Calculated properties

[r2SCAN] Y2Co2CIn2 [C2/m], at 10 GPa: DOS within ~0.2 eV of E_F = 0.562 states/eV per atom
[HSE12s] tungsten digermanide (WGe2) [I4/mmm], +1.2% (110) biaxial strain: DOS within ~0.2 eV of E_F = 0.129 states/eV per atom, ΔE vs. the undeformed cell = 6.640 meV/atom, average in-plane stress (tensile positive) = 5.809 GPa
[r2SCAN+rVV10] GeBi2Se2Te2 [R-3m], at 6 GPa (remark: doubtful): DOS within ~0.2 eV of E_F = 0.378 states/eV per atom
[PBEsol] fluorite-type Sn2Pt [Fm-3m], +4.5% shear, axes [110] and [001]: DOS within ~0.2 eV of E_F = 0.356 states/eV per atom, average v_F = 8.465 10⁵ m/s, ΔE vs. the undeformed cell = 4.299 meV/atom, shear stress = 1.309 GPa
[TM] ScNi2Cd [Fm-3m], on the lattice of ScPd2Cd: DOS within ~0.2 eV of E_F = 0.803 states/eV per atom, average v_F = 4.350 10⁵ m/s, maximum local spin moment = 0.001 μ_B
[PBEsol] Cr-Ir compound Cr2Ir [Fd-3m], +1% (001) biaxial strain: DOS within ~0.2 eV of E_F = 0.777 states/eV per atom, ΔE vs. the undeformed cell = 3.785 meV/atom, average in-plane stress (tensile positive) = 4.927 GPa
[HSE06] Ca-Ir-Ga-Sn compound CaIrGaSn [Cmc2_1]: DOS within ~0.2 eV of E_F = 0.369 states/eV per atom
[HISS] Ni7Ge (nickel germanide) [P-6m2], +2.4% (0001) biaxial strain (remark: doubtful: the cell isn't fully relaxed): DOS within ~0.2 eV of E_F = 0.222 states/eV per atom, spin polarization near the Fermi level = -6.19 %, maximum local spin moment = 0.852 μ_B, ΔE vs. the undeformed cell = -70.31 meV/atom, average in-plane stress (tensile positive) = 6.389 GPa
[MS-B86bl] Mg2Sc6O (magnesium scandium oxide) [Fm-3m], at 1.5 GPa: DOS within ~0.2 eV of E_F = 0.977 states/eV per atom
[HSE12s] Ti-Co-Al compound Ti2Co3Al [P4/mmm], -2.25% (001) biaxial strain (remark: doubtful): DOS within ~0.2 eV of E_F = 0.352 states/eV per atom, spin polarization near the Fermi level = 32.83 %, maximum local spin moment = 1.778 μ_B
[r2SCAN] PtGe4S2Te3 [Cm]: DOS within ~0.2 eV of E_F = 0.433 states/eV per atom
[vdW-DF-C09] Hf-Sn compound Hf3Sn [Pm-3m]: DOS within ~0.2 eV of E_F = 0.995 states/eV per atom, average v_F = 3.180 10⁵ m/s
[r2SCAN] Rb2Sc2Bi2S (rubidium scandium bismuth sulfide) [I4/mmm]: DOS within ~0.2 eV of E_F = 0.196 states/eV per atom
[r2SCAN] PdTaF6 (palladium tantalum fluoride) [Fm-3m] (remark: doubtful: the average over energy may be far from the value at the Fermi level itself, and can even change the other way): DOS within ~0.2 eV of E_F = 1.105 states/eV per atom
[PBEsol] Ti6In2C (titanium indium carbide) [Fm-3m]: DOS within ~0.2 eV of E_F = 1.334 states/eV per atom, spin polarization near the Fermi level = -21.24 %, maximum local spin moment = 0.241 μ_B
[HSE12] ZnSc2O (zinc scandium oxide) [R-3m]: DOS within ~0.2 eV of E_F = 0.388 states/eV per atom, average v_F = 5.618 10⁵ m/s, shear modulus (VRH average) = 74.28 GPa, aggregate Young's modulus Y (VRH) = 181.7 GPa, c11 = 212.3 GPa, c12 = 56.76 GPa
[optPBE-vdW] CaNiGa6 [P4/mmm]: DOS within ~0.2 eV of E_F = 0.322 states/eV per atom
[PBEsol] Ti2PBi [P63/mmc], on the lattice of Ti2PSb: DOS within ~0.2 eV of E_F = 0.389 states/eV per atom
[BLYP] Nb-Pt compound NbPt [P2/m], at the lattice parameters of NbRh: DOS within ~0.2 eV of E_F = 0.664 states/eV per atom
[SOGGA] TiPd3 [Pmmn], +1.5% biaxial strain in the (001) plane (remark: doubtful: the average over energy may be far from the value at the Fermi level itself, and can even change the other way): DOS within ~0.2 eV of E_F = 0.507 states/eV per atom
[HSE06] Zr2RuPt3Si4 (zirconium ruthenium platinum silicide) [P-4m2]: DOS within ~0.2 eV of E_F = 0.253 states/eV per atom
[N12] Sr2Pt4AgP3 [P-4m2] (remark: doubtful): DOS within ~0.2 eV of E_F = 0.394 states/eV per atom
[rev-vdW-DF2] Hf2CSe [P63/mmc], +0.8% biaxial strain in the (0001) plane: DOS within ~0.2 eV of E_F = 0.179 states/eV per atom
[WC] Ti-Ru-Al compound TiRu3Al5 [Imm2]: DOS within ~0.2 eV of E_F = 0.437 states/eV per atom